- bare (110)-oriented tungsten surface, surface W atom (bonded to 10 W, and to C of the adsorbate; 0.1 Å above the adsorbate-free surface's top heavy atom; one of 2 alike) beside intact adsorbed 3-hexyne, adsorbed at a surface density of 0.88 × 10¹⁴ per cm²: r2SCAN+rVV10 d_min(W–W) 2.72 Å, d_max(W–W) 3.17 Å, surface–adsorbate W–C bond length 2.14 Å